Computed values

crystal & system & functional & remark & solution energy (taking up monoclinic TaON and giving off rutile TiO2) [eV per Ta] & doping-induced change in the vacuum level difference (dopant-side surface minus opposite surface) [eV] \\
\hline
freestanding rutile-type TiO2 (P42/mnm) nanosheet with (110) faces and a thickness of 6 cation layers & 2×1, no adsorbates, 1 Ta_Ti + 1 N_O / 38 Å², dopants in cation layer 2 counted from the surface & LDA on r2SCAN+rVV10 geometries & not checked against measurements & 0.523 & 0.11 \\